Computed values

intermetallic WRu<sub>2</sub>Al [Fm-3m, no. 225]; r²SCAN; density of states within about 0.2 eV of the Fermi level 1.010 states/eV per atom; mean Fermi velocity 2.504 10⁵ m/s
HfSi2O6 [C222]; PBE (remark: doubtful: it includes the strain energy of another functional's geometry); formation energy -3.03 eV/atom